| formula | method | result |
|---|---|---|
| +0.5%-strained surface terminated by H₂N–Si–CH₂–Si(O)–OH dimers | PBE | ΔE(strain + steric) 0.92 eV per dimer; ionization potential (IP) 3.61 eV |
| H₂N–Si–Si–NH₂ surface dimer under −1% strain | PBE | ΔE(strain + steric) 0.11 eV per dimer |
| NC–Si–Si–CN dimers at +1.5% strain | PBE | ΔE(strain + steric) 0.47 eV per dimer; ionization potential (IP) 8.43 eV |
| −1%-strained surface terminated by H₃C–Si–CH₂–Si(NH)–OCH₃ dimers | PBE | ΔE(strain + steric) 1.89 eV per dimer; ionization potential (IP) 3.34 eV |